Formula & Case & Functional & Remark & Shortest O(adsorbate)-W(surface) bond length [Å] & Largest O-O bond length change, adsorbed minus free molecule [Å] \\
\hline
O2 adsorbed on bare WC(0001), ending in W & coverage 1.14 per nm², intact & r2SCAN+rVV10 & at best metastable, as a reacted form is lower in r2SCAN+rVV10 & 1.88 & 0.055 \\